Simulation summary

crystal & space group & system & functional & remark & result \\
\hline
In8Al4P6SbAs5 & Cm & - & GGA-PBEsol & - & energy of formation -0.25 eV/atom \\
Sb₄STe₅ & C2/m, #12 & atomically thin sheet, 2 layers & rSCAN & - & ionization energy 4.88 eV \\
Y₄SiAsS₂ & P2/m, #10 & Ge atom occupying a Si lattice site (Ge_Si), 1 in 4 & HSE & - & substitution energy -0.34 eV \\
Cs₂TeCl₄Br₂ & I4/mmm, #139 & (100)-oriented surface, 11.3 Å film & r2SCAN+D4 & - & ionization energy 6.50 eV \\
GdSeO3Cl & Pnma & (010) surface, 3.5 Å film & GGA-PBEsol & - & electron affinity 4.19 eV \\
Sc₃ZnO & P6₃/m, #176 & C atom occupying an O lattice site (C_O), 1 in 6 & SOGGA11 & doubtful: it includes the strain energy of another functional's geometry & substitution energy 3.18 eV \\
vacancy-ordered double perovskite K₂RuBr₆ & - & neutral Ru antisite on the Br site (Ru_Br), 36-atom cell & HSE & doubtful: the cell, or its vacuum, may be too small for this result & net spin moment of the cell 4.499 μB \\
Ru₆GeSi₅ & Pmmm, #47 & Co atom occupying a Ru lattice site (Co_Ru) (14-fold site), 1 in 12 & PET-OMat-S (machine-learned potential) & - & substitution energy 0.78 eV \\